Computed values

| Compound | Symmetry | System | Method | Remark | Result |
|---|---|---|---|---|---|
| Si DB backed by three Si atoms near the Si(001)/HfSiO4 interface | - | 0.5 Å into the Si from interface 2, the lower (001) face of Si against HfSiO4, total charge +1, reaction: Si-H + H on an anion → bare Si + H2 | r²SCAN | one path at one site in one model; the H2 is bound to the site; the reactants have a lower arrangement; the same calculation in HSE06 missed its lab check | ΔEIS relative to a lone neutral dangling bond, H2 gas and a hole at Ev of Si -0.95 eV |
| gaseous Cu(dmap) | - | name: (1-dimethylamino-2-propoxo)copper | binary-encounter-Bethe (BEB) theory on Hartree-Fock orbitals with an ωB97M-V threshold | not checked against measurements; its ionization threshold is unsure; Hartree-Fock's electronic state may differ from DFT's | total electron impact ionisation cross-section at 8 eV 0.0847 Å²; total electron impact ionisation cross-section at 10 eV 0.415 Å²; total electron impact ionisation cross-section at 12 eV 0.917 Å²; total electron impact ionisation cross-section at 15 eV 2.13 Å²; total electron impact ionisation cross-section at 20 eV 5.49 Å²; total electron impact ionisation cross-section at 30 eV 11.2 Å² |
| V_O defect in amorphous In-Ga oxide, In/Ga = 2/1 | - | - | DD-PBE0 | a learned potential made the glass; not checked against measurements; some of its traps are shallow in r2SCAN, and may ionise in a larger cell | std. dev. over samples of the +2/0 transition energy level, most stable site for each charge 0.09 eV |
| InGaZnO4 | P2/m | F on O's site next to Li on Zn's site, Ga and Zn ordered in rows, charge +2, spin 1, on the O site with 3 In and 1 Zn at a mean 2.12 Å, about C1 symmetry, nucleus: Zn with 4 O at 1.93 to 1.99 Å, 2.55 Å from the atom with the most spin | DD-PBE0 on HSE06 geometries | - | eQV_zz/h (⁶⁷Zn) -6.89 MHz; atomic spin population (Voronoi partitioning) 0.008 electrons |
| gas-phase ligand exchange Cu(dmap)2 + AlH3 → CuH(dmap) + AlH2(dmap) | - | dmap: 1-dimethylamino-2-propoxide | PBE0-D3(BJ)//ωB97X-D3(BJ) | not checked against measurements | ΔrH(298 K) -93.5 kJ/mol |
| two-atom system of uncharged B and Ar in free space | - | collision treated classically, repulsive wall only, lowest state found, as a function of relative translational energy | scalar-relativistic r²SCAN | not checked against measurements | cross section for momentum transfer at an energy of 100 eV 2.07 Å²; cross section for momentum transfer at an energy of 300 eV 1.02 Å²; cross section for momentum transfer at an energy of 1000 eV 0.393 Å²; cross section for momentum transfer at an energy of 3000 eV 0.144 Å² |
| Ta(CH3C(CH2)(CH3)N)(N(CH3)2)3 adsorbed on N-terminated ε-TaN(10-11) | - | - | RPBE//rev-vdW-DF2 | the same calculation in rev-vdW-DF2 missed its lab check | formation energy taking Ta(s), CH4(g), NH3(g) and H2(g) as the reference states 9.15 eV |
| gold | Fm-3m, #225 | complex formed by copper at a substitutional site and a lattice vacancy, in the most stable geometry along its diffusion pathway | RPBE | a rival form or path lies close; the same calculation in PBEsol missed its lab check | trace of the relaxation volume tensor -13.0 Å^3 |
| Ni at the Σ5 (210)[001] symmetric tilt grain boundary in fcc Rh | - | occupying Rh lattice sites, 1.24 solutes per nm² | r²SCAN | - | shortest nickel-rhodium distance 2.33 Å; Q_Bader of solute Ni 0.21 e; grain boundary expansion relative to the clean boundary, measured along the boundary normal -0.04 Å |
| single Cu adatom on a coherently strained Nb bilayer on a substrate of W(110) | - | - | transition-state theory on r²SCAN+rVV10 | not checked against measurements; the added element's arrangement is assumed | single-path hopping rate in the most favorable direction at 25 °C 5.2e+07 s⁻¹; single-path hopping rate in the most favorable direction at 100 °C 3.9e+08 s⁻¹; single-path hopping rate in the most favorable direction at 250 °C 3.9e+09 s⁻¹; single-path hopping rate in the most favorable direction at 400 °C 1.4e+10 s⁻¹ |
| Br loss from NBr3⁺ to give NBr2⁺ in the gas phase | - | - | ωB97M-V//ωB97X-D3(BJ) | not checked against measurements | fragmentation energy at 0 K 1.71 eV |
| MoOCl4 adsorbed on Mo(110) with a precoverage of 5.3 NH nm⁻² | - | lateral cell area: 1.12 nm² | optB88-vdW//rev-vdW-DF2 | the same calculation in rev-vdW-DF2 missed its lab check on clean surfaces; the layer rearranges into a higher form than its reference, and a lower one may exist; a pose with a barely broken bond is lower; an adsorbed state may be short-lived; it may split as it lands | adsorption energy, with more negative values meaning stronger binding -5.62 eV; adsorption energy relative to that on the clean surface (positive = destabilized) 0.37 eV |
| a-InGaZnO (In:Ga:Zn = 5:1:3) | - | Zn atom (bonded to 4 O; 3.93 Å from the defect) at an O vacancy (charge +2; the missing O was bonded to 2 In, 1 Ga and 1 Zn; nearest metals In at 2.3 Å, In at 2.3 Å, Zn at 2.5 Å, Ga at 2.9 Å and In at 3.3 Å) | r²SCAN | not checked against measurements; a learned potential made the glass; the structure isn't a minimum in HSE06; includes a lasting rearrangement of the glass; without the cell's charged background, about 0.2 eV higher per unit of positive charge; with the core hole its sign may differ | initial-state Zn 1s core-level binding energy shift relative to the Zn average in the defect-free film -0.16 eV; ΔEB(Zn 1s, initial state) with respect to the same site in the defect-free cell -0.16 eV |
| sublimation 1/2 Ga2(dmae)2Cl4(s) → GaC4Cl2H10NO(g) | - | P21/c phase, molecular solid, 2 formula units in each primitive cell | r²SCAN-D4//rev-vdW-DF2 | the same calculation in rev-vdW-DF2 missed its lab check on differences between like compounds | electronic sublimation energy (no vibrational corrections) 143.3 kJ/mol; heat of sublimation at 298 K 136.9 kJ/mol |
| a shorted capacitor of polar (Pca21) Hf0.5Zr0.5O2 (111) between Pt(111) electrodes | - | 6 cation planes thick, ordered alloy, fcc Pt strained to fit the film, abrupt single-domain model, polarization counted from cubic fluorite | PBEsol with a finer k-mesh on r²SCAN+rVV10 geometries | the same calculation in r2SCAN+rVV10 missed its lab check; an electrode reconstructed; includes any change in the interface's bonding | change in electron Schottky barrier height on polarization reversal (P away from minus toward the electrode) -0.02 eV |
| gaseous ReO⁺ | - | quintet, cation of: rhenium monoxide | r²SCAN-D4//ωB97X-D3(BJ) | the singlet is spin-contaminated, so the true gap may differ much; a ground state's spin is unsure | quintet-to-singlet electronic energy change 0.47 eV |